At the r2SCAN+rVV10 level, a surface Hf atom (bonded to 6 O, and to Cl of the adsorbate; 1.1 Å below the adsorbate-free surface's top heavy atom) beside intact adsorbed TiCl4 on HfO2(001) (monoclinic, clean surface) (surface concentration Γ = 0.95 nm⁻²) (remark: the surface is metastable, as it has a lower form; at best metastable, as a reacted form is lower) shows a smallest bonded Hf–O distance of 2.00 Å, a maximum Hf–O bond length of 2.41 Å and a Hf(surface)-Cl(adsorbate) bond distance of 2.78 Å.